Calculated properties

## bare a-InGaZnO4 surface, surface In atom (bonded to 3 O, and to C of the adsorbate; 0.5 Å below the adsorbate-free surface's top heavy atom) beside reacted ZnMe2 (split into CH3Zn (on O) and CH3 (on In)), coverage 0.86 per nm²
r2SCAN+rVV10 results
remark: one small patch, and a learned potential made the glass; other products may be lower
shortest In–O bond length: 2.07 Å
longest In–O bond: 2.12 Å
bond length between surface In and adsorbate C: 2.14 Å

## hydroxylated bixbyite In2O3(111) surface with 3.4 bridging OH groups per nm², surface In atom (bonded to 5 O; 1.5 Å below the adsorbate-free surface's top heavy atom) beside the adsorbed product of the step OH* + aniline → NHPh* + H2O, coverage 0.56 per nm²
r2SCAN+rVV10 results
remark: the product may have lower forms
shortest In–O bond length: 2.10 Å
longest In–O bond: 2.26 Å